Calculated properties

crystal & symmetry & case & functional & remark & result \\
\hline
O vacancy in a-InGaZnO4 (quench rate 270 K/ps) & - & realization no. 1 of the 168-atom cell & DD-PBE0 + transition-state theory with r²SCAN prefactors & a learned potential made the glass; not checked against measurements; the highest saddle's energy is only estimated; corrected for the glass's own relaxation & log10 defect diffusivity (cm²/s), 100 °C, EF at conduction band minimum, trapping at q = 0 -27.8; log10 defect diffusivity (cm²/s), 200 °C, EF at conduction band minimum, trapping at q = 0 -21.8; log10 defect diffusivity (cm²/s), 300 °C, EF at conduction band minimum, trapping at q = 0 -17.8; log10 defect diffusivity (cm²/s), 400 °C, EF at conduction band minimum, trapping at q = 0 -15.0 \\
Si & - & complex formed by a bismuth substitutional and the nitrogen interstitial, charge +2, Cs symmetry, atom: the defect's N, with 3 Si as neighbours & r2SCAN & - & largest principal self-force constant with all other atoms frozen 31.6 eV/Å²; on-site force constant along the intermediate principal axis (all other atoms fixed) 28.3 eV/Å²; on-site force constant along the softest direction (all other atoms fixed) 3.50 eV/Å² \\
splitting of the silicon model compound Si(OH)3-SiH3 at the Si-Si bond by the HF2⁻ anion in water & - & no further explicit waters, etchant at 1 mol/L, associative path & ωB97M-V/C-PCM//B3LYP-D4 & this method missed its lab check; with so few waters the separated reactants lie too high, so the etchant seems too reactive & ΔG of the reactant complex vs. separated reactants (25 °C) -6.1 kJ mol⁻¹; relative Gibbs energy of TS1 (Si-F formation, 25 °C, separated reactants taken as zero) 27.2 kJ mol⁻¹; ΔG of the adduct intermediate with respect to the separate reactants at 25 °C 11.5 kJ mol⁻¹; Gibbs energy at 25 °C of the second activated complex (Si–Si bond scission and 2 hydrogen transfers) taking the separated reactants as zero 31.5 kJ mol⁻¹; free energy of the product complex with respect to the isolated reactants at 25 °C -104.1 kJ mol⁻¹ \\
monoclinic HfO2 & P21/c & Y on Hf's site next to interstitial H, charge 0, C1 symmetry, local vibrational mode: the 2nd highest of 2, a bend or wag of H across its bond to O & r2SCAN & - & ¹⁶O → ¹⁸O isotope shift of the harmonic frequency for an O atom 0.98 Å from the defect H atom -3.3 cm⁻¹ \\
NiAl (CsCl prototype), Σ3 (111)[1-10] symmetric tilt grain boundary, Cu on Ni site & - & energetically preferred site, 0.57 nm² of boundary area per solute atom & r2SCAN & - & closest Cu-Ni separation at the solute atom 2.34 Å; closest Cu-Al separation at the solute atom 2.40 Å; Bader charge of the copper solute -1.55 e; Voronoi cell volume of the Cu solute 12.3 Å³ \\
a-SiO2 (4.1 OH/nm²) & - & reaction [C2H3O2]* + Ru(EtCp)(dmpd) → dmpd* + [C2H3O2]Ru(EtCp) (Ru(EtCp)(dmpd) = (2,4-dimethylpentadienyl)(ethylcyclopentadienyl)ruthenium) at a full inhibitor layer of acetic acid (bound by AcOH + OH* → C2H3O2* + H2O; 3.4 per nm²), less one molecule per cell,, 1.45 nm² periodic slab, gas held at 10 Pa & transition-state theory on r²SCAN+rVV10 & not checked against measurements; a higher saddle may lie on the way; from a constrained structure, not a true saddle; one patch of a glass that a learned potential made; the slab has a lower form; with estimated vibrations & log10(A / s⁻¹) for the reaction from the adsorbed state at 250 °C 13.6; lg(k/s⁻¹) for the reaction starting from the adsorbed state, 250 °C -27.5 \\
bcc molybdenum (110) junction with an approximately 4 Å thick melt-quenched Mo2O5 film at the interface & - & lowest-energy of 3 small samples, layers listed bottom to top, close-packed rows parallel & LAK + Landauer transport & the same calculation in r2SCAN missed its lab check on sharp joins of pure metals; a learned potential made the glass; the film has reacted with the leads & resistance-area product 3.41 fΩ m²; mean electron reflectance 79.2 %; area-normalised Landauer conductance, G/A 0.2324 ×10¹⁵ S/m² \\
Sc-doped wurtzite GaN with Sc on 16.7% of cation sites & - & (0001) film, biaxial strain ε = 0%, one Ga40Sc8N48 quasirandom cell, no domain walls & r2SCAN & the same calculation in r2SCAN+rVV10 missed its lab check & effective piezoelectric coefficient d33,f of a clamped film along the film normal 3.67 pm/V \\